At the WC level, SbZn3 (Pm-3m) shows a N(E) within ~0.2 eV of E_F of 0.333 states/eV per atom and a Fermi velocity averaged over the Fermi surface of 12.04 10⁵ m/s.
According to DFT-r2SCAN, B2 HfRu (Pm-3m) has a N(E) within ~0.2 eV of E_F of 0.176 states/eV per atom.
According to DFT-PBEsol, FePd3Cu3Al (P-4m2) has a N(E) within ~0.2 eV of E_F of 0.600 states/eV per atom, a spin polarisation near the Fermi level of -60.37 % and a largest atomic spin magnetic moment of 3.024 μB.
At the revPBE level, TiW (Cmmm) (+1% biaxial strain in the (001) plane) shows a N(E) within ~0.2 eV of E_F of 1.415 states/eV per atom, a Fermi velocity averaged over the Fermi surface of 3.919 10⁵ m/s, an E_strained − E_unstrained of 2.815 meV/atom and an average in-plane stress (tensile positive) of 2.869 GPa.
At the DFT-PBE level, ordered Ta0.5Nb0.5Co3 (P4/mmm) shows a N(E) within ~0.2 eV of E_F of 0.926 states/eV per atom.
At the LDA (VWN) level, Ru2Co (P63/mmc) shows a N(E) within ~0.2 eV of E_F of 1.070 states/eV per atom, a spin polarisation near the Fermi level of 2.91 % and a largest atomic spin magnetic moment of 0.900 μB.
According to DFT-PBEsol, MnCoAs4 (P2/m) has a N(E) within ~0.2 eV of E_F of 0.420 states/eV per atom, a spin polarisation near the Fermi level of -59.11 % and a largest atomic spin magnetic moment of 0.619 μB.
Experimentally, Mo (Im-3m) at ambient pressure has a melting point of 2620 °C (polycrystal, arc melted). According to DFT-PBEsol, Mo (at 12 GPa) has a N(E) within ~0.2 eV of E_F of 0.610 states/eV per atom, a Fermi velocity averaged over the Fermi surface of 8.354 10⁵ m/s and a T_m of 3226 K.
According to DFT-r2SCAN, CaHfNi2C2 (P-4m2) (-3% biaxial strain in the (001) plane, other dimensions held) has a N(E) within ~0.2 eV of E_F of 0.353 states/eV per atom.
According to DFT-r2SCAN, NbSb2 (C2/m) (+0.8% biaxial strain in the (010) plane) (remark: doubtful) has a N(E) within ~0.2 eV of E_F of 0.132 states/eV per atom.
According to DFT-PBEsol, TaRu3 (Pm-3m) (+1% uniaxial strain along [110]) has a N(E) within ~0.2 eV of E_F of 1.105 states/eV per atom and a Fermi velocity averaged over the Fermi surface of 4.843 10⁵ m/s.
According to DFT-PBEsol, KHg2 (Imma) (-2.4% uniaxial strain along [100]) has a N(E) within ~0.2 eV of E_F of 0.498 states/eV per atom.